DFT results

We ran r2SCAN+rVV10 on a surface O atom (bonded to H and Si, and to Hf of the adsorbate; 0.3 Å below the adsorbate-free surface's top heavy atom) beside the adsorbed product of the step O-H* + O-Hf(OMe)3* → (O)2Hf(OMe)2* + MeOH (earlier: Hf(OMe)4 monomer binds at O-H and loses OMe as MeOH) on amorphous SiO2 with 4.1 OH per nm² (coverage 0.69 per nm²) (remark: one small patch, and a learned potential made the glass; the surface is metastable, as it has a lower form; the product may have lower forms) and found that its oxygen–hydrogen bond length is 0.97 Å, its oxygen–silicon bond length is 1.68 Å and its r(O_surf–Hf_ads) is 2.40 Å.